{"formula": "O-Mo(NtBu)2(NMe2)* on amorphous SiO2 (4.1 OH nm⁻²) formed from (tBuN)2(NMe2)2Mo and O-H* by HNMe2 elimination", "case": "reaction Mo(NtBu)2(NMe2)* + H2 → MoH(NtBu)(NHtBu)(NMe2)*, surface cell area 1.45 nm², p = 10 Pa", "xc": "transition-state theory on r2SCAN+rVV10", "remark": "not checked against measurements; one patch of a glass that a learned potential made; the product can fall back, so it assumes a further step that takes 1 s; the slab has a lower form; with estimated vibrations", "log10 of the net rate per site in s⁻¹, ignoring competing reactions (150 °C)": -15.6, "log10 of the net rate per site in s⁻¹, ignoring competing reactions (250 °C)": -14.8, "log10 of the net rate per site in s⁻¹, ignoring competing reactions (350 °C)": -14.3, "log10 of the net rate per site in s⁻¹, ignoring competing reactions (450 °C)": -13.9}